Computed values

β-Si3N4(0001) covered with NH2 (6.0 nm⁻²) and NH (6.0 nm⁻²), band of the antisymmetric Mo-Cl stretch of Cl bonded to Mo (one mode per cell) at the reacting site after the step N-MoCl4* + NH3 → N-MoCl3(NH2)* + HCl (earlier: MoCl5 binds at N-H and loses Cl as HCl; one surface proton had also moved), lateral cell size 1.5 nm²; rev-vdW-DF2 (remark: the product may have lower forms); average bond length for the stretching mode: 2.378 Å
gaseous PbF2, name: lead difluoride; G0W0@ωB97X-D3(BJ)//ωB97X-D3(BJ); ionization energy of occupied level 1, counted from the highest, degenerate levels grouped: 11.7 eV
fluorinated wurtzite ZnO(10-10), with 11.9 F per nm², ligand transfer F* + SiF3Cl → Cl* + SiF4, which hands Cl to a top Zn atom (originally bonded to 4 F and 1 O), 1.34 nm² cell; RPBE//r2SCAN+rVV10 (remark: not checked against measurements; the surface is metastable, as it has a lower form); adsorption energy E_ads prior to reaction, with negative values for exothermic adsorption: 1.69 eV; reaction energy from the separated reactants to the separated products, in the surface's lowest form found: -0.84 eV
solid Zr(C13H14)(OMe)(Me) (C13H14 has SMILES CC(C)(c1ccc[cH-]1)c1ccc[cH-]1), P21/c molecular crystal with 4 formula units in the primitive unit cell; rev-vdW-DF2; lowest optical phonon frequency at q = 0: 28 1/cm
bare, unpassivated (001) surface of the monoclinic polymorph of HfO2, surface Hf atom (bonded to 6 O, and to F of the adsorbate; 1.0 Å below the adsorbate-free surface's top heavy atom; one of 2 alike) beside intact adsorbed MoF6, adsorbed at an areal density of 0.95/nm²; HSE06 ΔSCF on r2SCAN+rVV10 geometries (remark: its lab check passed, but had no case like this; the surface is metastable, as it has a lower form; partly dissociated, with a bond stretched by over 18%; at best metastable, as a reacted form is lower; a bond of the surface opens; less sure for a transition metal in a compound); Hf 4f7/2 binding energy shift relative to the substrate peak: 0.01 eV
IrO2 [P42/mnm], Mg on Ir's site; RPBE on r2SCAN geometries (remark: not checked against measurements); heat of solution of magnesium (references: bulk Mg and bulk Ir): -4.15 eV
Si3Ge (P-4m2) with a substitutional N concentration of 1.9×10²⁰/cm³ (0.521% of Si lattice sites), ordered alloy, neutral dopant array, 4 Si nearest neighbours, unrelaxed cell (undoped r2SCAN lattice), site symmetry m, SOC off; r2SCAN meta-GGA (remark: not checked against measurements); N character at the bottom of the conduction band: 0.0 %; minority-spin CBM minus majority-spin CBM: 0.003 eV
θ-aluminium oxide [C2/m], complex of F on the O site and Ga on the Al site, charge 0, spin 1/2, on the Al site with 4 O at a mean 1.77 Å and the O site with 3 Al at a mean 1.83 Å, about Cs symmetry, nucleus: O with 2 Al at 1.74 to 1.82 Å and 1 Ga at 1.87 Å, 1.87 Å from the atom with the most spin, mean of 2 alike; DD-PBE0 on HSE06 geometries (remark: this charge is never the stable one); isotropic ¹⁷O hyperfine constant A_iso: -106 MHz; anisotropic part b of the ¹⁷O hyperfine interaction (A∥ = a_iso + 2b): -11.4 MHz; ¹⁷O CQ: 4.45 MHz; net unpaired spin inside the atomic Voronoi polyhedron: 0.073 electrons
orthorhombic ZnMgO2 [Pmc21], H on the O site, ordered alloy, Wyckoff position 2a, neighbors: 2 Mg + 2 Zn, mean distance 1.98 Å, optimal growth conditions for incorporation on this site, element-referenced chemical potentials H: -0.71 eV, O: -3.28 eV; r2SCAN with HSE06 band edges + a hydrogenic model with r2SCAN's band mass (remark: the host itself is unstable; the chemical potentials are unsure; not checked against measurements); defect formation energy ΔHD,q (q = 0, EF = EV): 2.81 eV
HZO [Pc], C on the O site, on the O sublattice with 2 Hf and 2 Zr neighbours, average bond length 2.19 Å, total magnetization 0 μB for q = +4 and 1 μB for q = +3, in a metastable structure at q = +4; DD-r2SCAN (remark: it has rearranged away from the named sites; such values missed their lab check); Franck–Condon shift dFC in charge state +4, from the geometry of charge state +3: 1.50 eV; Huang–Rhys S of the final charge state +4 after a vertical transition at the geometry of charge state +3: 41; 1D effective phonon energy ħΩ, charge +4, +4/+3 CCD: 32 meV; Franck–Condon shift dFC in charge state +3, from the geometry of charge state +4: 1.55 eV; Huang–Rhys S of the final charge state +3 after a vertical transition at the geometry of charge state +4: 38; 1D effective phonon energy ħΩ, charge +3, +4/+3 CCD: 37 meV
Ru(0001)-p(2×2)-O (θ = 1/4, hcp sites), surface Ru atom (bonded to O and 9 Ru, and to Ru of the adsorbate; 1.1 Å below the adsorbate-free surface's top heavy atom; one of 2 alike) beside intact adsorbed (benzene)(1,3-cyclohexadiene)ruthenium, adsorbed at an areal density of 0.99/nm²; r2SCAN on r2SCAN+rVV10 geometries (remark: partly dissociated, with a bond stretched by over 18%; at best metastable, as a reacted form is lower); ground-state Bader charge of Ru: 0.21 e; atoms-in-molecules (AIM) charge on Ru with the core vacancy present and its charge counted: -0.10 e; spread of the Ru 3d5/2 initial-state shifts across like atoms (highest minus lowest): 0.09 eV
non-crystalline In–Ga–Zn oxide with [In]:[Ga]:[Zn] = 2:3:1, In atom (bonded to 6 O; 3.50 Å from the defect) at an O vacancy with one H 2.5 Å away (charge -1; as H on metal; the missing O was bonded to 2 In, 1 Ga and 1 Zn; the metals nearest to the vacant site are In at 1.6 Å, Ga at 1.7 Å, Zn at 2.3 Å, In at 2.6 Å and In at 3.5 Å); LAK on r2SCAN geometries (remark: such values missed their lab check, which had only other elements; a learned potential made the glass; metals trap two of the electrons, and in HSE06 such forms are almost never as stable as charge +1); ¹¹⁵In NMR quadrupolar coupling parameter C_Q: -85 MHz
clean (110) surface of molybdenum, Ti atom (bonded to 4 O) of intact adsorbed Ti(OiPr)4, adsorbed at an areal density of 0.65/nm²; r2SCAN on r2SCAN+rVV10 geometries; ground-state Bader charge of Ti: 1.93 e; atoms-in-molecules (AIM) charge on Ti with the core vacancy present and its charge counted: 1.56 e; Bader electron gain ΔN of the adsorbate in response to core ionization (overestimates the transferred charge): 1.20
near-interface Si dangling bond backed by three C, SiO2 on the polar faces of 4H-SiC, model 3, 0.6 Å into the 4H-SiC from interface 1, the Si face, (0001), of 4H-SiC against SiO2, total charge 0, reaction: Si• + HCl → Si-Cl + H; HISS (remark: one path at one site in one model; the released atom ends up bonded, not free; not checked against measurements); ΔEIS vs. DB⁰ + HCl(g): 0.34 eV; TS energy referenced to the separated reactants, neutral dangling bond and gas-phase HCl: 0.97 eV; EFS relative to neutral DB + HCl(g): -2.33 eV
Si2H6 adsorbate on Si-terminated Mo3Si(110) bearing 8.9 Cl atoms nm⁻², simulation cell of 1.35 nm² in the surface plane; optB88-vdW//rev-vdW-DF2 (remark: the same calculation in rev-vdW-DF2 missed its lab check on clean surfaces; an adsorbed state may be short-lived; an adsorbate has partly split; it binds differently on the clean surface); change in E_ads with respect to the pristine surface (positive = less strongly bound): 1.19 eV
non-crystalline In-Zn oxide of metal composition In:Zn = 1:5, O atom (bonded to 4 Zn; 3.95 Å from the defect) at an O vacancy (charge +2; the missing O was bonded to 2 In and 2 Zn; nearest metals Zn at 2.3 Å, Zn at 2.4 Å, In at 2.4 Å, In at 2.7 Å and Zn at 2.9 Å); LAK on r2SCAN geometries (remark: such values missed their lab check; a learned potential made the glass); ¹⁷O QCC (C_Q): -1.84 MHz
rutile TiO2 [P42/mnm], Hg on Ti's site, net spin 1 μB at charge -1 and 0 μB at charge -2; HSE06 hybrid DFT (remark: one charge is never the lowest (negative U); depends on the cell's size; the host also self-traps holes; such energies were too low in their lab check); vertical optical transition energy for hole ionization at q = -1: 1.68 eV
Ga2O3 in the amorphous state, Ga atom (bonded to 4 O; 3.87 Å from the defect) at an O vacancy holding one H (charge -1; as H on metal; the missing O was bonded to 3 Ga; nearest metals Ga at 1.7 Å, Ga at 1.7 Å, Ga at 2.0 Å, Ga at 3.3 Å and Ga at 3.3 Å); r2SCAN meta-GGA (remark: not checked against measurements; a learned potential made the glass; metals trap two of the electrons; without the cell's charged background, about 0.2 eV higher per unit of positive charge; with the core hole its sign may differ); initial-state Ga 1s core-level binding energy shift relative to the Ga average in the defect-free film: -0.04 eV; Ga 1s binding energy shift in the initial-state approximation, relative to the same atom without the defect: 0.01 eV
(2×1)-reconstructed Ge(100) surface with each dimer atom capped by a single Br, etch step (*Ge)2(*GeBr)GeBr + HF(g) → (*Ge)2(*GeBr)GeF + HBr(g) (HF replacing Br), periodic slab with a lateral area of 1.28 nm²; HSE06-D3(BJ)//r2SCAN+rVV10 with a ωB97M-V cluster correction (remark: r2SCAN+rVV10 missed its lab check on barriers); energy barrier from the adsorbed reactants to the transition state: 1.35 eV; ΔETS vs. isolated reactants: 1.15 eV; activation energy of the reverse reaction starting from the adsorbed products: 0.78 eV; overall reaction barrier, taken as the greatest climb from any state to a later one on the energy profile including desorption: 1.35 eV
cubic boron nitride [F-43m], Be on the B site, charge -1, atom: B with 4 N at 1.52 to 1.58 Å, 2.5 Å from the defect; r2SCAN ΔSCF (remark: such values missed their lab check, which had only other elements); B 1s core-electron binding energy shift (ΔCEBE) relative to the pristine lattice: -0.78 eV; initial-state B 1s binding-energy shift with respect to the pristine crystal: -0.79 eV; final-state contribution to the B 1s core-level shift relative to the perfect crystal: 0.01 eV
GaN(10-10) surface carrying 6.1 adsorbed fluorine atoms per nm², with no adsorbates beforehand, reaction HF(g) → F(surface) + 1/2 H2(g), lateral cell area of 0.99 nm²; rev-vdW-DF2//r2SCAN+rVV10 (remark: not checked against measurements; a rebuilt layer, which a real surface needn't reach); average ΔE of reaction over the coverage range from zero to the present coverage: -0.52 eV
AlP (F-43m) with Sn on 6.25% of the Al sites (1.5×10²¹ cm⁻³), periodic array of neutral dopants, at the undoped r2SCAN lattice, no spin-orbit coupling; HSE06 on r2SCAN geometries (remark: not checked against measurements); relative band velocity at EF (doped/undoped, with the dopant-array band-folding correction): 0.96; retained spectral weight (unfolded band, Fermi surface): 94 %; relative Sn weight in the band's Fermi-surface states: 13 %; Fermi-surface band character from the original atom on the dopant site, before substitution: 3.6 %
clean (111) surface of aluminum, band of the umbrella of CH3 bonded to N (2 modes per cell) at the reacting site after the step SiMe3(NMe2) → SiMe3* + NMe2*, lateral cell size 1.1 nm²; r2SCAN+rVV10 (remark: not checked against measurements; the product may have lower forms); integrated IR absorption intensity per cell, polarised along the surface normal: 1.2 km/mol
LiF (100), ligand transfer F* + AlH(CH3)2 → H* + AlF(CH3)2, which hands H to a top Li atom (originally bonded to 5 F), lateral cell area of 1.18 nm²; RPBE//r2SCAN+rVV10 (remark: not checked against measurements; the ligand ends on another atom); reaction energy from the separated reactants to the separated products: 0.59 eV
zinc-blende SiGe [F-43m], vacancy of Ge next to interstitial H, an ordered alloy, net spin 1 μB at charge 0 and 0 μB at charge -1; r2SCAN + one-dimensional multiphonon theory with HSE06 coupling (remark: the same atoms are lower as another defect; the spin is unsure; a lower electronic state was found; the carrier changes its orbital on the way; from an extrapolated curve; such values missed their lab check badly, and real capture can be far faster); direct NMP electron capture cross section, 300 K, charge state 0: 9.6e-16 cm²
V_O near the interfaces of a ZrO2/SiO2 bilayer on Si(001), depth 4.7 Å into a-ZrO2 from the second SiO2–ZrO2 interface (interface 3), bonded to 3 Zr; HSE06 hybrid DFT (remark: one site in one model; a metastable level; this method missed its lab check); vertical charge transition level above the Si VBM (charge +1 → 0): 1.26 eV; E(q = 0, geometry of q = +1) − E(q = 0, relaxed geometry): 0.74 eV; configuration coordinate displacement ΔQ for the +1/0 transition: 3.3 amu^½ Å
N2H4 adsorbed on the (211) surface of iridium precovered with 1.6 hfac per nm², 1.82 nm² cell, hfac: hexafluoroacetylacetonate; rev-vdW-DF2; q_Bader(ads): 0.37 e; ΔWF on adsorption: -0.75 eV; highest harmonic vibrational frequency of the adsorbate: 3379 1/cm
PtAl2 [Fm-3m], Na migration by the vacancy mechanism, on Al's site, paired with a vacancy of Al; PBEsol on r2SCAN geometries (remark: the same calculation in r2SCAN missed its lab check); Q at fixed vacancy concentration: 0.60 eV
Ge dangling bond with two Ge and one Si back-bond near the SiO2/Si0.25Ge0.75(001) interface, the Si0.25Ge0.75 relaxed, 0.5 Å into the Si0.25Ge0.75 from interface 2, total charge 0, reaction: Ge• + HCl → Ge-Cl + H; HSE06 hybrid DFT (remark: one path at one site in one model; the released atom ends up bonded, not free; an end point may not be fully relaxed; the path dips below its start; the reactants have a lower arrangement; not checked against measurements); ΔEIS vs. DB⁰ + HCl(g): 0.87 eV
aqueous half-reaction [As(C6H4O2)(OH)4]⁻ + 2 e⁻ ⇌ [AsO2(C6H4O2)]³⁻ + 2 H2O, ligand, in any protonation state: catecholate; PBE0-D3(BJ)/SMD//B3LYP-D4 with 12 explicit outer waters (remark: the method's mean absolute error on like measurements is 0.19 V); E⁰ vs. standard hydrogen electrode: -0.27 V
graphene (free-standing) with a divacancy whose 4 rim atoms are N instead of C, plus one Cl atom, at the maximum of the minimum-energy path through the sheet; RPBE-D3(0) on r2SCAN+rVV10 geometries (remark: the spin state depends on the k-mesh); total spin magnetic moment: 0.92 μB
wurtzite Al0.75Sc0.25N with Ca on 8.33% of the cation sites and Zr on 8.33% of the cation sites, stress-free, one quasi-random Al28Sc12Zr4Ca4N48 cell, uniform polarization reversal through the layered hexagonal structure; HSE06 on r2SCAN+rVV10 geometries; calculated band gap (at the transition state): 2.46 eV